Calculated properties

At the optB88-vdW//rev-vdW-DF2 level, Co(0001) with adsorbed BH₂OC(CH₃)(CHC(CH₃)(O)) (remark: the same calculation in rev-vdW-DF2 missed its lab check) shows an adsorption energy E_ads (negative = bound) of -1.47 eV and a ΔE_f [BH₃(g)/H₂O(g)/CH₄(g)/H₂(g) reference] of 2.01 eV.
At the r²SCAN level, an O atom (bonded to 3 Ga; 2.89 Å from the defect) at an O vacancy holding one H (charge +1; as H on metal; the missing O was bonded to 1 In, 1 Ga and 1 Zn; nearest metals Ga at 1.8 Å, Zn at 2.1 Å, In at 2.4 Å, Zn at 3.0 Å and Ga at 3.5 Å) in amorphous InGaZnO₄ (remark: such values missed their lab check; a learned potential made the glass; includes a lasting rearrangement of the glass) shows a NQCC C_Q for ¹⁷O of 6.04 MHz and an EFG tensor asymmetry of 0.28.
At the transition-state theory on rev-vdW-DF2//r²SCAN+rVV10 level, Si2Cl6 adsorbed on a full inhibitor layer of butanethiol (bound by BuSH → C4H9S* + ½ H2; 6.1 per nm²) on bare Cu(111) (1.48 nm² cell, gas at 10 Pa) (remark: not checked against measurements; with estimated vibrations) shows a base-10 logarithm of the equilibrium fractional coverage of the intact adsorbate at 400 °C, without reactions of -11.3.
According to LAK on r²SCAN geometries, an O atom (bonded to 4 In; 3.08 Å from the defect) at interstitial H (charge +1; as a hydroxyl; nearest metals In at 2.6 Å, In at 2.7 Å, Zn at 2.9 Å, In at 2.9 Å and In at 3.1 Å) in amorphous oxide with a metal composition of In:Ga:Zn = 3:1:1 (remark: such values missed their lab check; a learned potential made the glass) has a NQCC C_Q for ¹⁷O of -2.63 MHz.
According to optB88-vdW//rev-vdW-DF2, the dissociation of adsorbed Ta(CH₃) into adsorbed Ta and adsorbed CH₃ on the Al-terminated Al₃Ta(110) surface (remark: the same calculation in rev-vdW-DF2 missed its lab check) has a reaction barrier measured from the adsorbed reactant of 0.91 eV.
At the r²SCAN+rVV10//rev-vdW-DF2 level, the reaction Ti(HI)NI2* → TiNI2* + HI* on N/Ti-terminated TiN(100) (remark: this method puts whole depositions too far uphill; a bond is so stretched that an adsorbate may be little more than its pieces) shows a ΔE_rxn (species adsorbed separately) of 0.09 eV.
According to PBEsol, perovskite-type SrHfO₃ in which magnesium replaces 1 of the strontium atoms in 8 formula units (stress-free, space group Pm, pseudocubic axes a ≤ b ≤ c, single domain at 0 K and fixed strain) (remark: the same calculation in r2SCAN+rVV10 missed its lab check) has a smallest eigenvalue of the static dielectric tensor of 24.3, a second-largest principal static dielectric constant of 27.4 and a largest principal component of the total (electronic + ionic) static dielectric tensor of 29.8.
According to rev-vdW-DF2, a layer of Ti adatoms on the Si-terminated C49-TiSi₂(021) surface (a < c < b setting) (1.36 nm² cell) (remark: the surface itself rearranges; lies above a mixture of thinner and denser layers in rev-vdW-DF2) has an electron work function at a surface coverage of 7.4 nm⁻² of 3.52 eV and an average Bader charge per adsorbate at a coverage of 7.4 nm⁻² of 0.93 e.
According to r²SCAN+rVV10, the reaction SnCl4 → SnCl3* + Cl* on H/Ge(100)-(2×1) at one H per dimer atom (1.28 nm² cell) (remark: not checked against measurements) has a ΔE_r for forming the adsorbed products from the non-interacting reactants of -0.79 eV.
According to r²SCAN+rVV10, Ir_3/ML-MoS₂ (ML = monolayer) (unreacted with the surface) (remark: this method missed its lab check; rests on an intact structure that is metastable against reacting with the surface) has an energy of the heaped or upright form less the flat-lying form of -0.25 eV.
According to ωB97X-D3(BJ), gaseous MoF5(NHtBu)⁺ (doublet, cation of: (tert-butylamido)pentafluoromolybdenum) (remark: the ion is at best metastable) has a maximum F-Mo-N angle of 177 degrees.
At the scalar-relativistic r²SCAN level, an isolated pair of neutral Ru and Au atoms (lowest electronic state found, spin-unrestricted) (remark: spin-contaminated, so the true ground state's may differ) shows an excess of α over β electrons at an interatomic distance of 0.45 Å of 3.
At the r²SCAN level, an isolated [110] wire in vacuum, 0.76 nm in diameter, of cubic Al (Fm-3m) (8 atoms per repeat, in a competing spin state with moments of up to 0.03 μB that sum to 0.13 μB) shows a ΔE per 8-atom cell with respect to the non-spin-polarized state of -0.007 eV.
At the LAK on r²SCAN geometries level, an O atom (bonded to 3 In; 3.32 Å from the defect) at interstitial H (charge -1; as a hydroxyl; nearest metals In at 2.7 Å, In at 2.8 Å, In at 2.8 Å, In at 2.8 Å and In at 2.9 Å) in amorphous InZnO_x (In/Zn = 5/1) (remark: such values missed their lab check; a learned potential made the glass; metals trap two of the electrons, and in HSE06 such forms are almost never as stable as charge +1; includes a lasting rearrangement of the glass) shows a NQCC C_Q for ¹⁷O of 4.56 MHz.
At the r²SCAN level, iridium substituting for zirconium (Ir_Zr) in m-ZrO₂ (charge -1, atom: Zr with 7 O at 2.05 to 2.31 Å, 3.7 Å from the defect) shows a ground-state Bader charge of Zr of 2.65 e and a shift in the QTAIM atomic charge of Zr from its value in the defect-free crystal of -0.01 e.
At the HSE06 on r²SCAN geometries level, an In atom (bonded to 5 O at 2.09 to 2.34 Å) in amorphous In-Ga-Zn oxide (In:Ga:Zn = 3:1:2) (defect-free, quenched sample 5) (remark: such values missed their lab check, which had only other elements; a learned potential made the glass; the sign means little, as η is near 1) shows a ¹¹⁵In NMR quadrupolar coupling parameter C_Q of 180 MHz.